Computed values

According to transition-state theory on rev-vdW-DF2//r2SCAN+rVV10, the reaction O-Hf(C5H5)(OH)2* + H2O → O-Hf(OH)3* + CpH (co-reactant's ligand exchange; following O-H* + HfCp(NMe2)3 → O-Hf(C5H5)(NMe2)2* + HNMe2 and then O-Hf(C5H5)(NMe2)2* + H2O → O-Hf(C5H5)(NMe2)(OH)* + HNMe2 and then O-Hf(C5H5)(NMe2)(OH)* + H2O → O-Hf(C5H5)(OH)2* + HNMe2; the grafted Hf is bonded to one O of the surface) on α-cristobalite SiO2(101) with 4.9 Q3 silanols (single Si-OH) per nm² (A = 1.63 nm² per surface cell) (remark: r2SCAN+rVV10 missed its lab check on barriers; a higher saddle may lie on the way) has a log10 of the rate coefficient in s⁻¹ for crossing the barrier out of the adsorbed state at 300 °C of 3.3 and a log10 of the rate coefficient in s⁻¹ for crossing the barrier out of the adsorbed state at 400 °C of 4.8.

At the transition-state theory on RPBE//r2SCAN+rVV10 level, the reaction SiH2CH3* → SiH(CH3)* + H* (decomposition of an adsorbed fragment; the group's H moves to a surface Si atom that is three or more bonds from its site, and its Si atom bonds to a surface Ge atom that is two bonds from its site) at the two atoms of one dimer (Si-SiH2CH3 and Si-H) on otherwise adsorbate-free Si0.5Ge0.5(001) 2×1 surface, epitaxially strained to Si (−2.0%) (A = 2.36 nm² per surface cell) (remark: r2SCAN+rVV10 missed its lab check on barriers; a spin crossing wasn't calculated; a state with two lone dangling bonds may have a lower, spin-polarized form; a structure isn't fully relaxed; one random arrangement of the alloy) shows a lg(k/s⁻¹), path start → TS, at 400 °C of 4.0, a lg(k/s⁻¹), path start → TS, at 600 °C of 6.0, a lg(k/s⁻¹), path start → TS, at 800 °C of 7.3 and a lg(k/s⁻¹), path start → TS, at 1000 °C of 8.2.

At the transition-state theory on ωB97M-V//r2SCAN+rVV10 with a CCSD(T) cluster correction level, the reaction H* + H* → H2(g) (recombinative desorption) with one atom from each of two neighbouring top atoms that aren't dimerised (SiH-H and SiH-H) on H-covered Si(001)-2×1, strained by −3.0% in its plane (A = 2.22 nm² per surface cell) (remark: r2SCAN+rVV10 missed its lab check on barriers; a lower path may exist) shows a log10(k/s⁻¹) at 400 °C of -8.2, a log10(k/s⁻¹) at 600 °C of -3.2, a log10(k/s⁻¹) at 800 °C of -0.1 and a log10(k/s⁻¹) at 1000 °C of 2.1.